Simulation summary

| compound | space group | case | measured | theory | remark | result |
|---|---|---|---|---|---|---|
| W3TaSi8 | Immm | - | - | PW91 | doubtful: the average over energy may be far from the value at the Fermi level itself, and can even change the other way | average DOS within approximately ±0.4 eV of the Fermi level 0.234 states/eV per atom |
| iron (Fe) | I4/mmm | under biaxial strain of -3.6% in the (110) plane, other dimensions fixed | unstrained Fe (fcc, Fm-3m): ordered moment 0.7 μB (for Fe, metastable fcc phase) | DFT (PBE) | - | average DOS within approximately ±0.4 eV of the Fermi level 1.261 states/eV per atom; frequency of the highest optical mode at Γ in the computed cell 290.6 cm-1; maximum atom-resolved spin moment 1.270 μB; strain energy Es 39.09 meV per atom; mean biaxial stress (tension positive) -17.53 GPa |